First-principles data

At the HSE06+D3 level, LuI3 [P63/m] (+1.8% shear strain between [0001] and [11-20]) (remark: doubtful: the differences between the cells may be largely numerical noise or rounding) shows an average electron effective mass of 0.72 m0. At the DFT-LDA level, AlGaIn2P4 [No. 160] (biaxially strained by -1.6% in the (0001) plane) shows an average electron effective mass of 0.11 m0. According to TASK, Zn2CdSe2Te [No. 156] (lattice fixed to that of MgZn2Se2Te) has an average electron effective mass of 0.16 m0. According to DFT (PBEsol), In3Y2LaSe6 [No. 15] (remark: doubtful) has an average electron effective mass of 0.68 m0. At the DFT (r2SCAN) level, Li2O [P42/mnm] shows an average electron effective mass of 0.58 m0. At the SCAN level, Mo2HfS8 [No. 164] shows an average electron effective mass of 0.70 m0. According to HSE06+D3(BJ), ScOI (scandium oxyiodide) [No. 59] has an average electron effective mass of 1.31 m0. According to DFT (r2SCAN), Sc2CdCs4Cl12 [No. 166] (remark: doubtful) has an average electron effective mass of 2.40 m0.